PBEsol+SOC gives a two-dimensional (2D) nanosheet of WSTe (remark: doubtful) an ionization potential of 5.73 eV.

rSCAN predicts that a sheet of WMoSe4 (+2% biaxial strain in its plane) has an ionization potential of 5.61 eV.

hybrid DFT (HSE06) predicts that a two-dimensional (2D) nanosheet of SnPbI$_{4}$ has an ionization potential of 6.60 eV.

PBE+D3(BJ) predicts that a two-dimensional (2D) nanosheet of AlBAs$_{2}$ (at the lattice parameters of AlBP$_{2}$) has an ionization potential of 4.81 eV.

PBE+D3 gives a two-dimensional (2D) nanosheet of GaP an ionization potential of 5.38 eV.

HSE06@PBE predicts that a two-dimensional (2D) nanosheet of PbPS$_{3}$ has an ionization potential of 6.63 eV.

DFT-PBEsol gives a two-dimensional (2D) nanosheet of SnMg$_{2}$Br$_{6}$ (in-plane ε$_{xx}$ = ε$_{yy}$ = -0.8%) an ionization potential of 6.20 eV.

HSE06@PBE gives a two-dimensional (2D) nanosheet of GeSb$_{2}$Te$_{4}$ (remark: doubtful) an ionization potential of 5.28 eV.

hybrid DFT (HSE06) predicts that a sheet of CaCl2 (+1.2% biaxial strain in its plane) has an ionization potential of 9.08 eV.

DFT-PBE gives a two-dimensional (2D) nanosheet of PtSe$_{2}$ (at the lattice parameters of PtS$_{2}$) an ionization potential of 5.29 eV.

DFT (r2SCAN) gives a sheet of V2Se3Te (-1.2% biaxial strain in its plane) (remark: doubtful) an ionization potential of 5.04 eV.

hybrid DFT (HSE06) predicts that a two-dimensional (2D) nanosheet of SnSSe (in-plane ε$_{xx}$ = ε$_{yy}$ = +2.4%) (remark: doubtful) has an ionization potential of 6.80 eV.

DFT (LDA) predicts that a two-dimensional (2D) nanosheet of Ga$_{4}$N$_{3}$Cl$_{3}$ (remark: doubtful) has an ionization potential of 6.79 eV.

optB88-vdW gives a sheet of Mo2Te3S (+2.4% biaxial strain in its plane) (remark: doubtful) an ionization potential of 4.80 eV.

DFT-PBEsol predicts that a two-dimensional (2D) nanosheet of GeBi$_{2}$Te$_{4}$ (in-plane ε$_{xx}$ = ε$_{yy}$ = -1%) (remark: doubtful) has an ionization potential of 5.11 eV.

hybrid DFT (HSE06) gives a two-dimensional (2D) nanosheet of MoWTe$_{4}$ an ionization potential of 5.12 eV.

PBEsol+SOC gives a two-dimensional (2D) nanosheet of SnGeSe$_{2}$ (in-plane ε$_{xx}$ = ε$_{yy}$ = +4%) (remark: doubtful) an ionization potential of 5.05 eV.

PW91 gives a two-dimensional (2D) nanosheet of ReVSe$_{2}$S$_{2}$ (remark: doubtful) an ionization potential of 5.29 eV.

DFT (LDA) predicts that a two-dimensional (2D) nanosheet of Ge$_{2}$SeTe has an ionization potential of 4.30 eV.

DFT (r2SCAN) predicts that a two-dimensional (2D) nanosheet of Ga$_{2}$ZnSe$_{4}$ has an ionization potential of 5.05 eV.

DFT-PBE gives a two-dimensional (2D) nanosheet of SnO$_{2}$ an ionization potential of 8.33 eV.

DFT (LDA) predicts that a sheet of GeBi2STe3 (+4.5% uniaxial strain in its plane, at right angles to a shortest lattice vector, other dimensions held) (remark: doubtful: the k-points may have missed a band edge, or a crossing of bands) has an ionization potential of 5.61 eV.

DFT (r2SCAN) gives a sheet of B2PN (+3% biaxial strain in its plane) an ionization potential of 5.41 eV.

MS2 gives a two-dimensional (2D) nanosheet of GaInSSe (remark: doubtful) an ionization potential of 6.52 eV.